Simulation summary

crystal  space group  system  theory  result
Hf3C2Si  P63/mmc  Ge_Si center, 25% Ge  DFT (LDA)  density of states within about 0.4 eV of the Fermi level 0.248 states/eV per atom
TiPt8  I4/mmm  -  OFR2  computed band gap 0.00 eV
Ca2Pt7CuP3  I-4m2  H_i^{×} center, 26-atom cell  hybrid DFT (HSE06)  density of states within about 0.4 eV of the Fermi level 0.293 states/eV per atom
Zr2TiN  P63/mmc  -  DFT (PBEsol)  density of states within about 0.2 eV of the Fermi level 0.945 states/eV per atom